Simulation summary

a tunnelling model on HSE06 + spin-orbit coupling gives S for Si in the film (site 2, with 5 Ti and 1 Si as neighbours) at a contact of amorphous Ti0.50Si0.50 on Si, wide sample 8 a log10 of the contact resistivity in Ω cm² of -8.93.
a tunnelling model on r²SCAN (VASP, relaxed) predicts that wide sample 6 of the Si/amorphous Ti$_{0.50}$Si$_{0.50}$ interface with Sb in place of Si at site 5 of layer 1 (surrounded by 1 Ti and 4 Si) has a log10 of the contact resistivity in Ω cm² of -9.22.
a tunnelling model on r²SCAN (VASP, relaxed) gives the B dopant occupying Si site 2 in plane 2 of an amorphous Ti$_{0.50}$Si$_{0.50}$ contact to Si (1 Ti and 4 Si nearest neighbors, sample 26) a log10 of the contact resistivity in Ω cm² of -8.63.